Simulation summary

1. LiAlTe2 (Pmc21): r2SCAN+D4 net magnetization 0.00 Bohr magnetons per atom
2. PaNS (P4/nmm): r2SCAN+D4 net magnetization 0.00 Bohr magnetons per atom
3. Na3VOS3 (Cmc21): r2SCAN+rVV10 net magnetization 0.00 Bohr magnetons per atom
4. Rb2Au3Sb (R3m): GGA-PBE net magnetization 0.00 Bohr magnetons per atom
5. Ag2WS4 (I-42m): rev-vdW-DF2 net magnetization 0.00 Bohr magnetons per atom
6. RbCl (Pm-3m): r2SCAN+rVV10 net magnetization 0.00 Bohr magnetons per atom
7. KGe (Cmcm): r²SCAN net magnetization 0.00 Bohr magnetons per atom
8. ZnBr2 (P3121): r²SCAN net magnetization 0.00 Bohr magnetons per atom